Calculated properties

wurtzite-type AlN with calcium substituted on 4.17% and vanadium on 2.08% of the cation sites, no applied stress, one SQS realization with cell contents Al45Ca2VN48, uniformly poled (one domain) | r2SCAN+rVV10 (remark: not checked against measurements) | piezoelectric constant e33 1.54 C/m² | piezoelectric constant e31 -0.58 C/m² | piezoelectric constant e15 -0.31 C/m² | piezoelectric constant e31,f of a clamped film -1.08 C/m²
CH3CH2CH3(a) → CH3CH2CH2(a) + H(a) on the Si-terminated (111) face of CoSi2 | rev-vdW-DF2 | C-H distance in the transition state (breaking bond) 1.45 Å | magnitude of the transition state's imaginary frequency (rigid slab) 1210 cm-1 | net Bader charge on the adsorbate in the transition state -0.27 e | zero-point correction to the forward barrier -0.15 eV
Al_Si substitutional defect at the (011) twin boundary of MnP-type NiSi, number of solute atoms per unit GB area = 1.51 nm⁻² | RPBE (remark: not checked against measurements; the solute's site lies off the boundary plane) | segregation energy from the same sort of site in bulk NiSi (negative if bound) (most stable site) 0.06 eV
individual Bi atom on a free-standing 1H-WSe2 membrane with a defect cut from its upper face by removing one W and three Se atoms bonded to it, adsorbed from below | r2SCAN+rVV10 | Bader charge of Bi 0.40 e | Hirshfeld moment of Bi 0.08 μB | net spin moment 1 μB | shortest Bi-W distance 2.84 Å
TiSi2 [#70], cleavage fracture on (001) planes, C54 phase, b < a < c, cleaved at the 2.13 Å interlayer spacing, both surfaces terminated by Ti and Si | r2SCAN (remark: not checked against measurements) | relaxed work of separation (both faces together, in the 1×1 cell) 4.01 J/m² | rigid work of separation (both faces together, unrelaxed) 4.06 J/m² | peak traction (in rigid separation) 35.7 GPa | opening at the peak traction 0.51 Å | rigid work of separation per broken bond 0.83 eV
Al substituting for one Ru atom at a depth of 3.0 Å in Ru(10-10) | rev-vdW-DF2 (remark: this method missed its lab check on pure metals) | substitution energy (Al taken from solid Al, Ru returned to solid Ru) -0.56 eV | segregation energy (from the like site 4.6 Å deep, negative if this site is favored) 0.03 eV
atomic N adsorbed on amorphous HfO2 with 6.7 OH per nm², coverage 0.84 per nm² | r2SCAN+rVV10 (remark: not checked against measurements; one small patch, and a learned potential made the glass; a bond of the surface opens) | adsorption energy (negative if bound) -1.67 eV | adsorption energy (against half a free N2 molecule) 3.12 eV
ZrO2 in the polar orthorhombic Pca2_1 structure with Al replacing 6.25% and Gd replacing 6.25% of the cations, charge-balanced by vacancies on 3.12% of the O sites, fully relaxed, single Zr28Al2Gd2O62 SQS | LDA (remark: not checked against measurements; a more distorted form of the stress-free polar phase is lower) | lattice constant a 5.219 Å | lattice constant b 5.031 Å | lattice constant c 5.042 Å
Al [#225], Cu on a lattice site | PBEsol + defect scattering theory | residual resistivity in the dilute limit 0.726 μΩ cm per at.%
clean In2O3(111) surface of the bixbyite phase, reaction In* + 3 CH3OH(g) → In vacancy holding 3 H + In(OCH3)3(g) at a top In atom (originally bonded to 5 O), 1.78 nm² supercell | ωB97M-V//r2SCAN+rVV10 (remark: r2SCAN+rVV10 missed its lab check on which materials etch) | overall reaction energy per atom removed 1.69 eV
interstitial H near the interface of monoclinic HfO2(001) on amorphous SiO2, 3.4 Å into the amorphous SiO2 from interface 2, bonded to 1 O at charge +1, bonded to 1 Si at charge -1 | HISS (remark: one site in one model; a metastable level in HSE06; its depth differs with its charge; the same calculation in HSE06 missed its lab check) | transition level above valence band of monoclinic HfO2 (+1/0) 6.16 eV
YF3(010), ligand transfer F* + Hhfac → hfac* + HF, which hands hfac to a top Y atom (originally bonded to 8 F), 1.66 nm² cell | RPBE//r2SCAN+rVV10 (remark: not checked against measurements; the product has a lower form) | reaction energy (from the separated reactants to the separated products) 1.13 eV | desorption energy of the gaseous product 0.33 eV